OH-terminated amorphous Al2O3 (7.2 OH nm⁻²), reaction O-H* + Mo(NtBu)2(NMe2)2 → O-Mo(NtBu)2(NMe2)* + HNMe2 (Mo(NtBu)2(NMe2)2 = bis(tert-butylimido)bis(dimethylamido)molybdenum) at a full inhibitor layer of aniline (bound by aniline + OH* → C6H6N* + H2O; 4.5 per nm²), 1.11 nm² periodic slab model; optB88-vdW//r²SCAN+rVV10 (remark: not checked against measurements; a surface atom is drawn up, over an unknown barrier; from a constrained structure, not a true saddle; one patch of a glass that a learned potential made; the slab has a lower form); transition-state energy (relative to the separated reactants) 9.73 eV; shift of the transition-state energy by the inhibitor (inhibited less uninhibited surface, each at its best site) 11.01 eV
bare (110) face of molybdenum, reaction MoCp2H2 → MoH(C5H5)2* + H* (MoCp2H2 = bis(cyclopentadienyl)dihydridomolybdenum) at a full inhibitor layer of (dimethylamino)trimethylsilane (bound by SiMe3(NMe2) → SiC5H14N* + ½ H2; 2.0 per nm²), 1.54 nm² periodic slab model; optB88-vdW//r²SCAN+rVV10 (remark: not checked against measurements; the inhibitors move aside, over an unknown barrier; the top may be a constrained point on the way into the layer); transition-state energy (relative to the separated reactants) 0.22 eV; shift of the transition-state energy by the inhibitor (inhibited less uninhibited surface, each at its best site) 2.97 eV
SiOCH model surface of methylated a-SiO2 (2.8 Si-CH3/nm², 1.4 OH/nm²), reaction O-H* + TaCl5 → O-TaCl4* + HCl at a full inhibitor layer of (dimethylamino)trimethylsilane (bound by SiMe3(NMe2) + H* → SiC3H9* + C2H7N; 0.7 per nm²), 1.45 nm² periodic slab model; optB88-vdW//r²SCAN+rVV10 (remark: not checked against measurements; one patch of a glass that a learned potential made; the slab may have a lower form); transition-state energy (relative to the separated reactants) 1.32 eV; activation barrier (from the adsorbed state) 2.03 eV; shift of the transition-state energy by the inhibitor (inhibited less uninhibited surface, each at its best site) 1.76 eV; reaction energy (from the separated reactants to the adsorbed products) -0.35 eV; reaction energy (from the separated reactants to the separated products) -0.04 eV
amorphous Si3N4 film surface with NH2 and NH site densities of 4.3 and 4.3 nm⁻², respectively, reaction N-H* + HfCl4 → N-HfCl3* + HCl at a full inhibitor layer of HCOOH (bound by HCOOH + NH2* → CHO2* + NH3; 4.3 per nm²), less one molecule per cell,, 1.16 nm² periodic slab model; ωB97M-V//r²SCAN+rVV10 (remark: not checked against measurements; its edge-sharing tetrahedra may be unusually reactive; one patch of a glass that a learned potential made; the slab has a lower form); transition-state energy (relative to the separated reactants) -0.05 eV; activation barrier (from the adsorbed state) 1.62 eV; shift of the transition-state energy by the inhibitor (inhibited less uninhibited surface, each at its best site) 1.28 eV; reaction energy (from the separated reactants to the adsorbed products) -0.33 eV; reaction energy (from the separated reactants to the separated products) 0.14 eV